Computed values

According to DFT (PBEsol), a single Ti adatom on Ru(0001) with both in-plane lattice constants reduced by 1.5% (remark: the same calculation in r2SCAN+rVV10 missed its lab check on metal adatoms) has an adatom binding energy relative to the free atom (negative = bound) of -6.661 eV.

According to HSE06 hybrid DFT, a tungsten dopant on a silicon site in β-SiC (total magnetization (μB): 1 for q = +1, 2 for q = 0) (remark: such energies were too low in their lab check) has a vertical emission energy for radiative electron capture at charge state +1 of 0.16 eV, a vertical photoionization energy for electron emission from charge state 0 of 0.78 eV, a vertical emission energy for radiative capture of a hole by the defect in charge state 0 of 1.45 eV and a vertical hole photoionization energy of the defect in charge state +1 of 2.07 eV.

According to optB88-vdW//rev-vdW-DF2, breakdown of W(CH$_{3}$)(CH) already adsorbed on tungsten (110) into W(CH)* and CH$_{3}$* (remark: the same calculation in rev-vdW-DF2 missed its lab check) has an E$_{a}$ from the adsorbed reactant of 0.59 eV.

At the PBEsol ΔSCF on r2SCAN+rVV10 geometries level, a C atom (bonded to O and 3 C) of intact adsorbed tBuOH on bare Cu(111) surface (at a coverage of 1.14/nm²) (remark: its lab check passed, but had no case like this; the hole is probably overscreened in this small cell) shows an E$_{B}$(C 1s) (E$_{F}$ = 0, calibrated to one experimental line) of 286.89 eV.